1. L12 Ni3Pd (Pm-3m): DFT-HSE06 bulk modulus 131 GPa
2. ordered Al0.75In0.25Te (Pm-3m): PET-OMAD-S (machine-learned potential) bulk modulus 54 GPa
3. PtCu2Ru3Zr3Sc3 (Imm2): PET-OMat-S (machine-learned potential) bulk modulus 137 GPa
4. Sr5Sb2OTe (P4/mmm): DFT-PBEsol bulk modulus 41 GPa
5. ordered AlP0.5Sb0.5 (R-3m): PET-OMAD-S (machine-learned potential) bulk modulus 80 GPa
6. Ga2CuRh4Cr (P4/mmm): PET-OMat-S (machine-learned potential) bulk modulus 193 GPa
7. ordered NaLiS0.5Se0.5 (P4mm): DFT-PBEsol bulk modulus 34 GPa
8. Pd2YLaO5 (Pm): DFT-PBEsol bulk modulus 147 GPa
9. PdCuGa2 (Fm-3m): DFT (LDA) bulk modulus 155 GPa
10. SnRu3Zr2 (P-3m1): DFT-PBEsol bulk modulus 208 GPa
11. ZnCuHfMg (F-43m): DFT-PBEsol bulk modulus 106 GPa
12. Li4Mg2ZnCdAs4 (I-42m): MACE-MPA-0 (machine-learned potential) bulk modulus 56 GPa
13. Ra2ZnSeO6 (Fm-3m): PET-MAD-S 1.6 (machine-learned potential) (remark: doubtful: the cell is unstable against strain in DFT) bulk modulus 137 GPa
14. AgCu2W (P4/mmm): PET-MAD-S 1.6 (machine-learned potential) bulk modulus 164 GPa
15. PdPt5Ge3 (Amm2): PET-OMat-S (machine-learned potential) bulk modulus 171 GPa
16. InFeMn2 (P4/mmm): DFT-PBEsol bulk modulus 112 GPa
17. TiInSb (P4/nmm): PET-OMat-S (machine-learned potential) bulk modulus 76 GPa
18. SnCs2Cl4IBr (I4mm): PET-OMAD-S (machine-learned potential) bulk modulus 11 GPa
19. CuPtMo (P-6m2): PET-OMAD-S (machine-learned potential) bulk modulus 246 GPa
20. Sb4S3SeTe2 (R3m): PET-MAD-S 1.6+D3(BJ) (machine-learned potential) bulk modulus 38 GPa
21. PtSrSO6 (P312): MACE-MPA-0 (machine-learned potential) bulk modulus 113 GPa
22. Ga2B2P3Sb (R3m): PET-OMAD-S (machine-learned potential) bulk modulus 97 GPa
23. CuPdCa (Imma): PET-OMat-S (machine-learned potential) bulk modulus 79 GPa
24. Sn2TiSrBa2O9 (P-3m1): DFT-HSE06 bulk modulus 170 GPa